SrSnTe2 (R-3m)
functional: r2SCAN+rVV10
C<sub>11</sub>: 69.1 GPa
C<sub>12</sub>: 18.5 GPa
C<sub>13</sub>: 31.7 GPa
C<sub>33</sub>: 63.4 GPa
C<sub>44</sub>: 37.6 GPa
C<sub>14</sub>: 16.5 GPa